Relaxed structures from a DFT study of a Ge vacancy near the interface of Al2O3 on Ge(001)

They can include metastable forms and reference structures, such as a clean host or a free molecule. Learned potentials proposed many of the starting structures, and made any amorphous part.

A periodic cell (Al104Ge191H8O180), relaxed in HSE06:
483
Lattice="11.3521 11.3521 0 -11.3521 11.3521 0 0.9681 0.4424 29.8057" pbc="T T T"
O -2.81 8.738 0.082
O 8.535 8.743 0.085
Ge -6.336 10.553 0.46
Ge 5.014 10.554 0.451
Ge -9.29 13.309 0.535
Ge 2.064 13.307 0.534
Ge -6.964 15.589 0.485
Ge 4.39 15.586 0.489
Ge -3.88 12.778 0.686
Ge 7.472 12.777 0.688
Ge -0.746 4.877 0.757
Ge 1.085 6.554 0.814
Ge -3.874 7.449 0.823
Ge -0.746 16.227 0.772
Ge 1.084 17.909 0.83
Ge -3.881 18.804 0.821
Ge -1.465 9.706 0.865
Ge -1.474 21.063 0.869
Ge 3.345 11.65 1.913
Ge -8.009 11.655 1.917
Ge -5.376 14.298 1.929
Ge 5.979 14.294 1.937
Ge 0.318 3.045 1.953
Ge 3.083 5.755 1.968
Ge -5.494 8.797 2.008
Ge 5.845 8.798 2.002
Ge 0.322 14.39 1.958
Ge 3.095 17.106 1.979
Ge -2.496 5.855 2.115
Ge 0.256 8.484 2.082
Ge -2.507 17.209 2.114
Ge 0.239 19.841 2.096
Ge -2.558 11.425 2.184
Ge 8.786 11.43 2.194
Ge -9.589 10.12 3.246
Ge 1.763 10.121 3.248
Ge -1.051 1.557 3.407
Ge -4.001 4.411 3.387
Ge -6.848 7.254 3.365
Ge 4.473 7.264 3.354
Ge -1.052 12.901 3.408
Ge -4.017 15.77 3.385
Ge 1.773 4.327 3.488
Ge -6.718 12.958 3.508
Ge 4.63 12.95 3.51
Ge 1.772 15.679 3.49
Ge -1.153 7.24 3.632
Ge -3.992 10.017 3.555
Ge 7.34 10.022 3.555
Ge -1.187 18.6 3.642
Ge -2.534 2.986 4.807
Ge -5.362 5.86 4.835
Ge 5.933 5.862 4.813
Ge -8.253 8.677 4.781
Ge 3.087 8.685 4.799
Ge -10.982 11.486 4.808
Ge 0.377 11.483 4.816
Ge -2.544 14.335 4.788
Ge 0.329 5.764 4.897
Ge -5.362 11.496 4.918
Ge 5.981 11.494 4.935
Ge -8.182 14.316 4.933
Ge 3.177 14.312 4.932
Ge 0.312 17.123 4.881
Ge -2.556 8.662 4.998
Ge 8.738 8.662 5.016
Ge -6.805 10.04 6.244
Ge -1.103 4.365 6.288
Ge 1.71 7.246 6.282
Ge -1.076 10.098 6.297
Ge 4.511 10.066 6.279
Ge -9.594 12.869 6.307
Ge -3.921 12.922 6.278
Ge 1.739 12.891 6.315
Ge 7.429 12.925 6.289
Ge -1.145 15.74 6.256
Ge -6.786 15.793 6.296
Ge 4.584 15.791 6.279
Ge 1.706 18.602 6.253
Ge -1.101 21.457 6.273
Ge -3.921 7.202 6.378
Ge 7.289 7.223 6.372
Ge 0.292 2.937 7.703
Ge 3.131 5.837 7.731
Ge -5.382 8.655 7.703
Ge 0.317 8.657 7.739
Ge -8.19 11.426 7.7
Ge -2.497 11.521 7.707
Ge 3.159 11.484 7.74
Ge 8.829 11.499 7.713
Ge -5.365 14.337 7.686
Ge 0.283 14.351 7.676
Ge 6.012 14.368 7.694
Ge -2.561 17.15 7.696
Ge 3.148 17.198 7.682
Ge 0.277 19.998 7.689
Ge -2.414 5.798 7.796
Ge 5.838 8.658 7.794
Ge -1.107 1.542 9.139
Ge 1.746 4.344 9.122
Ge -3.896 4.391 9.13
Ge -6.797 7.248 9.112
Ge -3.91 10.052 9.103
Ge 1.714 10.088 9.145
Ge 7.36 10.078 9.116
Ge -6.744 12.84 9.088
Ge 4.584 12.938 9.118
Ge -1.133 12.984 9.113
Ge -3.98 15.759 9.117
Ge 1.714 15.773 9.098
Ge -1.153 18.581 9.123
Ge 1.709 21.396 9.097
Ge -0.925 7.195 9.306
Ge 4.351 7.298 9.285
Ge -5.33 5.843 10.478
Ge 5.921 5.835 10.484
Ge 8.757 8.638 10.545
Ge 0.311 11.583 10.468
Ge -8.213 14.2 10.489
Ge 3.112 14.325 10.527
Ge -2.568 14.357 10.55
Ge 3.106 19.987 10.517
Ge 0.323 22.822 10.519
Ge -2.493 8.644 10.561
Ge -5.304 11.477 10.553
Ge 5.996 11.533 10.56
Ge 8.843 14.313 10.555
Ge 0.303 17.184 10.551
Ge 0.649 5.757 10.836
Ge 2.767 8.633 10.829
Ge 4.521 4.353 11.809
Ge 4.591 15.771 11.83
Ge -6.82 10.064 11.878
Ge 4.45 10.101 11.859
Ge 10.211 10.096 11.888
Ge -1.084 10.18 11.858
Ge 1.694 1.498 12.013
Ge -1.021 4.314 11.975
Ge -3.951 7.215 11.967
Ge 7.302 7.218 11.962
Ge -3.916 12.92 12.014
Ge 1.706 12.902 12.006
Ge 7.448 12.919 12.032
Ge -1.101 15.724 11.952
Ge 1.701 18.627 11.999
Ge 2.835 5.723 12.923
Ge 0.513 8.862 13.126
Ge -2.435 5.794 13.315
Ge -5.456 8.657 13.309
Ge 5.778 8.657 13.284
Ge -5.442 14.393 13.332
Ge 5.983 14.44 13.319
Ge -2.541 17.147 13.317
Ge 3.204 17.145 13.273
Ge -8.206 11.402 13.396
Ge -2.36 11.547 13.439
Ge 3.177 11.492 13.422
Ge 8.918 11.474 13.427
Ge 0.251 20.118 13.372
Ge 0.184 2.799 13.507
Ge 0.224 14.261 13.45
Ge 4.251 7.135 14.541
Ge -0.996 7.402 14.506
Ge 1.779 4.289 14.613
Ge -3.974 10.118 14.57
Ge 7.273 10.085 14.582
Ge 1.808 15.698 14.648
Ge -6.708 12.82 14.729
Ge 4.672 12.917 14.727
Ge -1.204 18.668 14.697
Ge -3.918 15.696 14.764
Ge 7.536 15.691 14.78
Ge 4.517 18.558 14.781
Ge 1.638 10.202 14.888
Ge 1.65 21.487 14.921
Ge -1.218 13.049 15.139
Ge 10.105 12.913 15.16
Ge 0.419 5.915 15.776
Ge 0.401 17.26 15.831
Ge 6.131 6.061 15.916
Ge -4.998 6.08 15.986
Ge -2.723 8.61 15.971
Ge 8.477 8.582 16.01
Ge -4.89 11.841 15.981
Ge 6.431 11.857 15.979
Ge 2.743 8.357 16.095
Ge -8.26 14.124 16.096
Ge 3.12 14.189 16.113
Ge 2.79 19.7 16.165
Ge 7.936 13.819 16.388
Ge -3.46 13.859 16.398
Ge 0.57 0.411 16.572
O -3.763 7.247 16.595
O 7.308 7.281 16.599
Ge 0.575 11.844 16.573
O 1.493 7.063 16.802
O 1.492 18.422 16.823
H -0.389 5.29 16.933
H -0.301 16.56 17.011
O 1.751 1.899 17.077
O 1.786 13.297 17.098
O 3.649 9.042 17.382
O -2.222 9.492 17.36
O 9.057 9.47 17.362
H -5.395 11.452 17.357
H 5.9 11.494 17.352
O -4.99 14.483 17.372
O 6.396 14.501 17.376
O -7.777 9.109 17.488
O 3.563 3.53 17.633
O 3.608 14.935 17.645
O 5.707 5.841 17.66
O 5.871 17.221 17.719
O 0.38 11.013 18.067
O -2.659 13.694 18.058
O 8.708 13.665 18.058
O 0.357 22.319 18.082
O -4.87 9.119 18.174
O 6.471 9.164 18.222
Al -6.128 15.575 18.38
Al 5.278 15.596 18.392
Al 6.572 7.34 18.497
Al 1.83 3.139 18.562
Al 0.984 6.757 18.562
Al -4.742 7.348 18.586
Al 1.845 14.516 18.575
Al 0.981 18.096 18.583
Al -6.56 9.162 18.686
Al 4.767 9.161 18.667
O 1.671 5.083 18.79
O 1.696 16.441 18.802
O 0.051 3.053 18.971
Al 8.326 9.345 18.975
Al -2.979 9.362 18.966
Al 7.048 13.745 18.976
Al -4.315 13.762 18.985
O 0.059 14.412 18.985
O 1.268 8.329 19.153
O -5.569 12.613 19.212
O 5.795 12.593 19.198
O 1.255 19.653 19.204
O -0.601 6.208 19.321
O -0.61 17.536 19.318
O -3.229 18.888 19.341
O -3.195 7.577 19.39
Al 0.353 9.783 19.36
Al 0.335 21.108 19.384
Al -1.492 13.578 19.538
Al 9.864 13.564 19.536
O -6.279 7.675 19.59
O 5.045 7.661 19.551
O -4.77 15.308 19.708
O 6.602 15.283 19.735
O 4.347 4.768 19.815
O -1.277 9.162 19.82
O 4.38 16.147 19.816
O -1.306 20.486 19.811
O -6.887 10.38 19.921
O 4.437 10.38 19.901
Al -0.16 4.575 20.013
O -3.639 10.644 20.026
O 7.715 10.636 20.047
Al -0.155 15.922 20.036
O 2.48 3.005 20.216
Al -5.323 11.28 20.211
Al 6.027 11.257 20.197
O 2.503 14.371 20.22
Al 2.69 4.92 20.314
Al -1.554 7.436 20.327
O -3.251 13.238 20.346
O 8.109 13.225 20.342
Al 2.72 16.281 20.326
Al -1.584 18.762 20.304
O -1.092 12.05 20.547
O 10.267 12.04 20.552
O -1.591 3.731 20.668
O 1.356 10.691 20.684
O -1.588 15.082 20.684
O 1.358 22.03 20.694
O 2.941 6.57 21.067
Al -8.252 10.464 21.081
Al 3.094 10.468 21.079
Al -5.745 15.773 21.12
Al 5.622 15.774 21.134
O 2.96 17.922 21.091
Al 4.516 7.486 21.243
O 1.05 4.958 21.264
Al -2.808 11.655 21.34
Al 8.547 11.653 21.34
O 1.066 16.314 21.269
Al 4.531 18.843 21.277
Al 0.267 11.788 21.642
Al 11.624 11.779 21.648
Al -2.947 14.461 21.612
Al 8.402 14.462 21.597
O 5.638 6.116 21.686
O -0.189 7.37 21.713
O 5.658 17.469 21.7
O -0.202 18.706 21.702
O -2.576 6.972 21.815
O -2.592 18.323 21.8
Al 2.724 2.382 21.862
Al 1.387 6.598 21.915
Al 2.726 13.739 21.865
Al 1.388 17.96 21.913
O -7.834 8.985 22.006
O 3.512 8.983 21.995
O -5.085 11.503 21.984
O 6.25 11.493 21.974
O -7.898 11.996 22
O 3.448 11.998 22.001
O -5.11 8.495 22.117
O 6.235 8.497 22.101
O -6.789 14.64 22.051
O 4.561 14.652 22.055
O 0.974 1.879 22.32
Al -4.276 6.967 22.287
Al 7.059 6.964 22.271
O 0.971 13.24 22.312
O -4.097 15.561 22.321
O 7.262 15.559 22.331
O -2.538 13.009 22.567
O 8.811 13.014 22.564
O -2.853 10.325 22.664
O 8.494 10.329 22.668
Al -6.445 11.939 23.05
Al 4.902 11.935 23.048
Al -1.326 18.445 23.04
Al -1.314 7.091 23.052
Al -4.592 9.857 23.105
Al 6.754 9.856 23.094
O -0.077 10.88 23.145
O 11.274 10.876 23.151
O 2.578 3.237 23.489
O 2.578 14.589 23.493
O 1.702 6.682 23.576
O 1.693 18.055 23.576
Al -7.497 9.058 23.763
Al 3.853 9.053 23.753
Al -7.053 14.796 23.799
Al 4.3 14.798 23.803
O -6.24 10.368 23.86
O 5.108 10.364 23.859
O -3.967 17.78 23.94
Al 0.9 2.679 24.043
O -3.958 6.426 23.953
Al -1.59 10.237 23.953
Al 9.757 10.236 23.954
Al 0.898 14.035 24.04
Al -4.247 15.927 24.083
Al 7.109 15.924 24.092
O -0.973 5.774 24.228
O -1.347 8.447 24.17
O -0.979 17.13 24.221
O -1.352 19.797 24.165
O -6.525 13.165 24.302
Al -2.484 13.174 24.281
O 4.83 13.165 24.298
Al 8.869 13.175 24.276
O -1.054 2.881 24.415
O 4.423 7.585 24.39
O -1.056 14.235 24.411
O 4.426 18.937 24.392
O -3.98 14.102 24.542
O -6.054 16.111 24.517
O 5.301 16.112 24.523
O -8.763 10.009 24.642
O 2.588 10.01 24.632
Al 1.047 10.903 24.553
O 7.374 14.101 24.55
Al 1.045 22.251 24.559
Al 0.771 5.912 24.722
Al 0.765 17.272 24.717
O -4.221 9.103 24.832
O 7.128 9.102 24.824
O 1.317 1.221 25.047
O -2.322 11.549 24.976
O 9.033 11.552 24.978
O 1.315 12.577 25.041
O 0.87 4.226 25.176
O 0.866 15.585 25.171
Al -1.419 4.381 25.381
Al 4.893 6.326 25.436
Al -3.718 7.453 25.372
Al 7.631 7.453 25.362
Al -1.42 15.737 25.376
Al 4.894 17.679 25.442
O -0.132 10.055 25.576
O -3.199 16.046 25.65
O -0.133 21.401 25.58
O -3.196 4.691 25.659
Al -0.638 8.248 25.93
Al -0.642 19.598 25.928
Al -6.178 12.804 26.046
Al 5.177 12.805 26.041
O 0.667 6.977 26.132
O 0.663 18.328 26.134
O -4.772 11.714 26.164
O 6.581 11.715 26.159
Al -4.939 9.961 26.264
Al 6.413 9.962 26.255
Al -4.046 14.569 26.296
Al 7.307 14.567 26.304
O -2.312 7.627 26.402
Al -8.113 10.14 26.367
Al 3.24 10.142 26.357
O -2.317 18.978 26.396
O -5.017 6.87 26.472
O 6.334 6.869 26.465
O -7.637 11.928 26.46
O 3.714 11.931 26.452
O 2.751 3.09 26.678
O 3.76 5.867 26.721
Al -2.954 11.655 26.706
Al 8.398 11.656 26.707
Al -9.24 12.785 26.749
Al 2.112 12.789 26.743
O 2.749 14.447 26.672
O 3.761 17.222 26.727
O -5.679 14.303 26.805
O 5.672 14.303 26.806
O 4.872 9.602 26.945
O -2.829 13.477 26.862
O 8.52 13.475 26.877
Al 0.898 15.184 26.949
Al 0.9 3.828 26.954
O -0.909 4.041 27.039
O 2.752 8.506 26.965
O -6.481 9.598 26.95
O -0.911 15.396 27.034
O 2.749 19.855 26.976
O -9.666 10.968 27.224
O 1.688 10.971 27.218
Al 2.138 6.834 27.268
O -3.443 9.95 27.314
O 7.907 9.949 27.309
Al 2.133 18.185 27.275
Al -0.092 10.561 27.426
Al -0.094 21.908 27.43
O 0.573 2.155 27.477
O 0.572 13.51 27.471
Al 3.433 4.352 27.627
O -0.652 8.899 27.642
O -1.376 11.727 27.567
O 9.977 11.724 27.569
Al 3.431 15.704 27.628
O -0.657 20.245 27.644
Al -1.222 13.613 27.746
Al 10.131 13.609 27.752
O 1.755 5.089 27.863
Al -2.378 8.654 27.93
Al 8.968 8.652 27.925
O 1.753 16.44 27.864
Al -4.965 6.822 28.282
Al 6.386 6.822 28.274
Al 3.876 8.617 28.426
Al 3.872 19.964 28.437
O -3.357 7.465 28.904
H -5.8 10.496 28.913
H 5.552 10.504 28.901
O -5.123 16.549 28.889
O 6.236 16.548 28.897
O -3.358 18.816 28.901
O 2.546 7.321 28.974
Al -9.227 11.038 28.991
Al 2.129 11.041 28.984
O -8.777 12.713 29.02
O 2.577 12.717 29.015
O 2.539 18.67 28.986
O -6.111 7.79 29.064
O 5.244 7.795 29.057
H -0.363 5.021 29.195
H -0.354 16.376 29.205
O 0.416 10.773 29.292
O 0.412 22.122 29.296
O 3.947 3.77 29.377
O -8.062 9.924 29.45
O 3.294 9.926 29.442
O -1.782 13.936 29.401
O 9.577 13.934 29.409
O 3.948 15.123 29.378
O -4.061 12.099 29.719
O 7.293 12.099 29.716

A periodic cell (Al104Ge191H8O180, charge -1, net moment 1 μB), relaxed in HSE06:
483
Lattice="11.3521 11.3521 0 -11.3521 11.3521 0 0.9681 0.4424 29.8057" pbc="T T T"
O -2.816 8.737 0.077
O 8.529 8.742 0.078
Ge -6.341 10.556 0.456
Ge 5.01 10.556 0.451
Ge -9.297 13.308 0.533
Ge 2.057 13.307 0.533
Ge -6.97 15.59 0.488
Ge 4.384 15.585 0.489
Ge -3.887 12.779 0.684
Ge 7.465 12.777 0.686
Ge -0.754 4.878 0.758
Ge 1.078 6.555 0.815
Ge -3.881 7.449 0.823
Ge 7.465 7.452 0.821
Ge -0.755 16.228 0.767
Ge 1.075 17.907 0.825
Ge -1.472 9.705 0.865
Ge -1.48 21.061 0.867
Ge 3.338 11.65 1.912
Ge -8.016 11.654 1.913
Ge -5.382 14.297 1.929
Ge 5.971 14.292 1.934
Ge 0.309 3.044 1.951
Ge 3.075 5.754 1.971
Ge -5.504 8.799 2.003
Ge 5.839 8.798 2.002
Ge 0.311 14.391 1.953
Ge 3.081 17.104 1.973
Ge -2.505 5.855 2.114
Ge 0.248 8.483 2.084
Ge -2.515 17.208 2.113
Ge 0.232 19.837 2.092
Ge -2.567 11.426 2.182
Ge 8.778 11.427 2.191
Ge -9.601 10.122 3.242
Ge 1.755 10.121 3.248
Ge -1.063 1.556 3.404
Ge -4.013 4.41 3.384
Ge -6.867 7.256 3.355
Ge 4.466 7.264 3.355
Ge -1.061 12.903 3.405
Ge -4.025 15.771 3.385
Ge 1.763 4.325 3.488
Ge 4.624 12.948 3.51
Ge -6.728 12.958 3.507
Ge 1.764 15.675 3.489
Ge -1.163 7.239 3.633
Ge -4.003 10.018 3.553
Ge 7.333 10.02 3.556
Ge -1.192 18.598 3.641
Ge -2.547 2.983 4.803
Ge -5.39 5.86 4.818
Ge 5.925 5.861 4.813
Ge -8.264 8.682 4.779
Ge 3.077 8.683 4.8
Ge -10.992 11.485 4.804
Ge 0.365 11.485 4.811
Ge -2.553 14.335 4.789
Ge 0.318 5.763 4.898
Ge -5.371 11.497 4.917
Ge 5.972 11.491 4.936
Ge -8.191 14.314 4.932
Ge 3.165 14.307 4.931
Ge 0.306 17.121 4.881
Ge -2.571 8.662 4.994
Ge 8.736 8.66 5.014
Ge -6.82 10.05 6.247
Ge -1.123 4.363 6.282
Ge 4.552 4.443 6.296
Ge 1.699 7.246 6.282
Ge -1.085 10.099 6.289
Ge 4.505 10.06 6.28
Ge -9.612 12.873 6.304
Ge -3.932 12.925 6.281
Ge 1.734 12.88 6.316
Ge 7.419 12.923 6.289
Ge -1.149 15.736 6.258
Ge 4.572 15.786 6.276
Ge 1.698 18.603 6.253
Ge -1.109 21.459 6.274
Ge -3.959 7.2 6.352
Ge 7.288 7.222 6.367
Ge 0.284 2.946 7.701
Ge 3.116 5.833 7.733
Ge -5.397 8.659 7.696
Ge 0.292 8.655 7.731
Ge -8.2 11.443 7.703
Ge -2.507 11.519 7.704
Ge 3.142 11.464 7.746
Ge 8.822 11.5 7.716
Ge -5.375 14.343 7.688
Ge 0.278 14.341 7.676
Ge 5.995 14.36 7.696
Ge -2.566 17.148 7.696
Ge 3.14 17.196 7.682
Ge 0.272 20.001 7.69
Ge -2.466 5.801 7.758
Ge 5.838 8.649 7.79
Ge -1.117 1.551 9.137
Ge -3.912 4.385 9.123
Ge 1.692 4.382 9.134
Ge -6.805 7.25 9.11
Ge -3.931 10.06 9.101
Ge 7.353 10.075 9.116
Ge -6.769 12.87 9.101
Ge 4.572 12.921 9.12
Ge -1.132 12.969 9.116
Ge -3.98 15.756 9.12
Ge 1.708 15.768 9.097
Ge -1.157 18.582 9.123
Ge 1.703 21.404 9.097
Ge -0.989 7.176 9.248
Ge 1.715 10.049 9.157
Ge 4.355 7.292 9.276
Ge -5.339 5.84 10.476
Ge 5.92 5.83 10.486
Ge -2.51 8.643 10.538
Ge 8.757 8.641 10.548
Ge -5.319 11.495 10.547
Ge 0.31 11.556 10.469
Ge -8.233 14.253 10.499
Ge -2.569 14.344 10.548
Ge 3.103 14.314 10.527
Ge 0.297 17.18 10.549
Ge 3.102 19.993 10.515
Ge 0.321 22.837 10.518
Ge 5.981 11.516 10.571
Ge 8.832 14.318 10.56
Ge 0.6 5.867 10.798
Ge 2.76 8.568 10.84
Ge 4.515 4.384 11.846
Ge 4.584 15.765 11.826
Ge -1.018 4.347 11.933
Ge -6.826 10.074 11.878
Ge -1.085 10.15 11.861
Ge 4.435 10.067 11.857
Ge 10.213 10.106 11.885
Ge 1.692 1.521 12.01
Ge -3.957 7.217 11.961
Ge 7.302 7.218 11.963
Ge -3.915 12.913 12.022
Ge 1.7 12.887 12.004
Ge 7.439 12.914 12.025
Ge -1.104 15.717 11.951
Ge 1.697 18.628 11.993
Ge 2.885 5.817 12.963
Ge 0.505 8.821 13.128
Ge -2.44 5.791 13.306
Ge -5.46 8.661 13.302
Ge 5.789 8.657 13.302
Ge -5.433 14.396 13.329
Ge 5.974 14.432 13.318
Ge -2.54 17.146 13.317
Ge 3.196 17.14 13.269
Ge -8.208 11.42 13.393
Ge -2.361 11.526 13.434
Ge 3.167 11.47 13.42
Ge 8.927 11.488 13.427
Ge 0.219 14.249 13.449
Ge 0.254 20.125 13.368
Ge 0.197 2.85 13.49
Ge -1.012 7.389 14.523
Ge 1.817 4.319 14.602
Ge 4.316 7.119 14.598
Ge -3.976 10.108 14.579
Ge 7.292 10.089 14.583
Ge 1.804 15.688 14.647
Ge -6.707 12.833 14.73
Ge 4.666 12.901 14.721
Ge -1.197 18.672 14.691
Ge -3.909 15.693 14.772
Ge 7.529 15.69 14.771
Ge 4.511 18.558 14.77
Ge 1.629 10.175 14.884
Ge 1.651 21.497 14.918
Ge 10.121 12.944 15.145
Ge -1.214 13.021 15.137
Ge 0.43 5.912 15.78
Ge 0.405 17.261 15.826
Ge 6.175 6.068 15.941
Ge -5.015 6.07 15.983
Ge -2.728 8.592 15.98
Ge 8.498 8.588 16.019
Ge -4.894 11.839 15.977
Ge 6.438 11.86 15.974
Ge 2.773 8.358 16.103
Ge -8.263 14.139 16.094
Ge 3.119 14.178 16.112
Ge 2.793 19.705 16.158
Ge -3.444 13.846 16.391
Ge 7.946 13.819 16.378
Ge 0.572 0.424 16.571
O -3.8 7.249 16.624
O 7.361 7.275 16.634
Ge 0.588 11.821 16.57
O 1.5 7.069 16.805
O 1.497 18.423 16.821
H -0.362 5.283 16.947
H -0.301 16.569 17.01
O 1.76 1.897 17.088
O 1.787 13.291 17.101
H 5.911 11.492 17.347
O 3.625 9.074 17.415
O -2.222 9.48 17.365
O 9.074 9.479 17.373
H -5.398 11.453 17.354
O -4.978 14.482 17.378
O 6.398 14.499 17.379
O -7.77 9.105 17.485
O 3.572 3.532 17.639
O 3.604 14.928 17.646
O 5.739 5.84 17.683
O 5.851 17.213 17.715
O 0.378 11.009 18.076
O -2.65 13.684 18.059
O 8.713 13.668 18.056
O 0.358 22.327 18.081
O -4.865 9.134 18.183
O 6.478 9.165 18.225
Al -6.118 15.572 18.383
Al 5.276 15.59 18.39
Al 6.587 7.343 18.508
Al 1.839 3.137 18.562
Al 0.985 6.756 18.556
Al -4.731 7.349 18.556
Al 1.85 14.511 18.572
Al 0.982 18.099 18.577
Al -6.556 9.162 18.684
Al 4.775 9.166 18.672
O 1.675 5.083 18.794
O 1.693 16.441 18.804
O 0.058 3.052 18.974
Al -2.979 9.362 18.969
Al 8.334 9.351 18.981
Al 7.052 13.748 18.971
Al -4.309 13.758 18.981
O 0.063 14.411 18.985
O 1.264 8.319 19.172
O -5.566 12.613 19.219
O 5.796 12.601 19.209
O 1.255 19.656 19.2
O -0.601 6.205 19.321
O -0.607 17.541 19.322
O -3.195 7.576 19.388
Al 0.354 9.777 19.363
O -3.221 18.9 19.362
Al 0.339 21.113 19.379
Al -1.487 13.576 19.534
Al 9.869 13.567 19.532
O -6.272 7.672 19.581
O 5.053 7.666 19.557
O -4.761 15.3 19.718
O 6.607 15.284 19.737
O 4.354 4.768 19.819
O -1.277 9.162 19.826
O 4.379 16.14 19.817
O -1.298 20.494 19.822
O -6.885 10.379 19.922
O 4.447 10.382 19.912
Al -0.153 4.575 20.011
O -3.634 10.644 20.033
Al -0.15 15.923 20.031
O 7.719 10.64 20.052
O 2.486 3.005 20.219
Al -5.318 11.277 20.21
Al 6.031 11.264 20.203
O 2.503 14.369 20.222
Al 2.696 4.921 20.315
Al -1.554 7.433 20.324
O -3.246 13.235 20.346
O 8.115 13.226 20.339
Al 2.719 16.279 20.323
Al -1.577 18.769 20.31
O -1.086 12.05 20.55
O 10.272 12.043 20.554
O -1.587 3.733 20.666
O 1.361 10.688 20.688
O -1.585 15.083 20.68
O 1.363 22.032 20.693
O 2.947 6.567 21.073
Al -8.248 10.464 21.08
Al 3.098 10.467 21.081
Al -5.741 15.772 21.122
Al 5.623 15.773 21.131
O 2.961 17.922 21.087
Al 4.519 7.485 21.244
O 1.054 4.958 21.266
Al -2.802 11.657 21.339
Al 8.556 11.658 21.339
O 1.067 16.313 21.271
Al 4.534 18.841 21.266
Al 0.272 11.786 21.643
Al 11.629 11.781 21.648
Al -2.947 14.463 21.605
Al 8.402 14.466 21.59
O 5.644 6.117 21.689
O -0.189 7.369 21.714
O 5.657 17.468 21.701
O -0.195 18.71 21.707
O -2.575 6.971 21.814
O -2.585 18.322 21.806
Al 2.729 2.383 21.864
Al 1.389 6.599 21.913
Al 2.728 13.739 21.866
Al 1.392 17.959 21.913
O -7.832 8.984 22.004
O 3.515 8.982 21.998
O -5.085 11.5 21.986
O 6.252 11.494 21.983
O -7.896 11.996 22.002
O 3.449 11.998 22.005
O -5.108 8.496 22.116
O 6.241 8.499 22.106
O -6.785 14.64 22.055
O 4.565 14.65 22.057
O 0.978 1.879 22.322
Al -4.276 6.966 22.283
Al 7.065 6.966 22.273
O 0.974 13.238 22.316
O -4.092 15.562 22.325
O 7.265 15.561 22.332
O -2.537 13.013 22.567
O 8.812 13.019 22.562
O -2.851 10.327 22.666
O 8.5 10.333 22.67
Al -1.321 18.446 23.043
Al -1.314 7.091 23.05
Al -4.59 9.858 23.103
Al 6.758 9.861 23.095
O -0.075 10.881 23.148
Al -6.443 11.938 23.05
Al 4.903 11.935 23.052
O 11.278 10.878 23.152
O 2.581 3.237 23.492
O 2.58 14.589 23.494
O 1.702 6.684 23.575
O 1.698 18.05 23.577
Al -7.495 9.057 23.761
Al 3.855 9.053 23.755
Al -7.05 14.795 23.802
Al 4.302 14.798 23.804
O -6.239 10.367 23.861
O 5.109 10.364 23.863
O -3.965 17.781 23.943
Al 0.903 2.679 24.044
O -3.958 6.427 23.951
Al -1.589 10.238 23.954
Al 9.761 10.239 23.957
Al 0.9 14.035 24.041
Al -4.245 15.928 24.084
Al 7.11 15.926 24.09
O -0.974 5.775 24.228
O -1.347 8.446 24.17
O -0.977 17.129 24.223
O -1.35 19.799 24.167
O -6.523 13.163 24.304
Al -2.483 13.175 24.279
O 4.829 13.165 24.301
Al 8.869 13.177 24.274
O -1.054 2.882 24.416
O 4.423 7.584 24.393
O -1.054 14.235 24.413
O 4.426 18.937 24.395
O -3.98 14.103 24.543
O -6.052 16.111 24.52
O 5.302 16.112 24.524
O -8.762 10.01 24.64
O 2.588 10.01 24.634
Al 1.047 10.903 24.556
O 7.373 14.101 24.551
Al 1.048 22.254 24.56
Al 0.77 5.913 24.721
Al 0.767 17.271 24.718
O -4.22 9.103 24.831
O 7.131 9.104 24.826
O -2.321 11.55 24.977
O 9.033 11.555 24.978
O 1.317 12.577 25.045
O 1.318 1.223 25.051
O 0.87 4.227 25.176
O 0.868 15.585 25.172
Al -1.419 4.381 25.38
Al 4.893 6.325 25.438
Al -3.718 7.453 25.371
Al 7.631 7.455 25.364
Al -1.419 15.737 25.376
Al 4.894 17.679 25.442
O -0.133 10.055 25.577
O -0.134 21.405 25.579
O -3.197 4.692 25.658
O -3.198 16.045 25.651
Al -0.64 8.248 25.93
Al -0.643 19.599 25.929
Al -6.177 12.803 26.047
Al 5.175 12.805 26.044
O 0.665 6.977 26.131
O 0.662 18.329 26.133
O -4.772 11.713 26.163
O 6.58 11.716 26.161
Al -4.938 9.96 26.262
Al 6.413 9.963 26.256
Al -4.045 14.569 26.296
Al 7.306 14.568 26.304
O -2.313 7.626 26.402
Al -8.113 10.141 26.366
Al 3.24 10.143 26.359
O -2.317 18.979 26.398
O -5.017 6.869 26.471
O 6.334 6.868 26.466
O -7.637 11.929 26.462
O 3.714 11.931 26.456
O 2.749 3.093 26.68
O 3.758 5.868 26.722
Al -2.954 11.655 26.706
Al 8.397 11.657 26.708
O 2.748 14.446 26.675
O 3.759 17.221 26.725
Al -9.239 12.787 26.758
Al 2.112 12.788 26.75
O -5.677 14.301 26.806
O 5.671 14.303 26.806
O -6.481 9.597 26.947
O 4.871 9.6 26.943
O -2.829 13.476 26.861
O 8.518 13.477 26.879
Al 0.897 15.183 26.949
Al 0.898 3.829 26.953
O -0.911 4.042 27.038
O 2.75 8.506 26.965
O -0.912 15.397 27.034
O 2.749 19.855 26.971
O -9.667 10.967 27.223
O 1.686 10.97 27.218
Al 2.135 6.835 27.268
O -3.442 9.949 27.313
O 7.908 9.95 27.309
Al 2.132 18.185 27.273
Al -0.094 10.56 27.428
Al -0.095 21.91 27.43
O 0.57 2.157 27.479
O 0.569 13.51 27.473
Al 3.428 4.355 27.631
O -0.653 8.897 27.642
O -1.376 11.726 27.567
O 9.976 11.726 27.568
Al 3.429 15.705 27.63
O -0.657 20.247 27.643
Al -1.224 13.613 27.748
Al 10.128 13.611 27.754
O 1.751 5.091 27.861
Al -2.379 8.654 27.933
Al 8.968 8.653 27.93
O 1.75 16.442 27.862
Al -4.968 6.82 28.281
Al 6.384 6.821 28.275
Al 3.872 8.614 28.428
Al 3.869 19.963 28.435
O -3.361 7.463 28.902
H -5.805 10.501 28.908
H 5.548 10.504 28.901
O -5.13 16.548 28.888
O 6.229 16.546 28.894
O -3.362 18.814 28.9
O 2.542 7.32 28.974
Al -9.23 11.037 28.991
Al 2.125 11.04 28.986
O -8.778 12.713 29.011
O 2.573 12.716 29.011
O 2.534 18.673 28.981
O -6.115 7.789 29.06
O 5.241 7.795 29.055
H -0.366 5.027 29.193
H -0.363 16.38 29.2
O 0.412 10.771 29.291
O 0.409 22.123 29.295
O 3.941 3.771 29.375
O -8.063 9.923 29.445
O 3.291 9.925 29.44
O -1.788 13.938 29.399
O 9.572 13.934 29.409
O 3.943 15.122 29.374
O -4.066 12.101 29.711
O 7.288 12.099 29.709
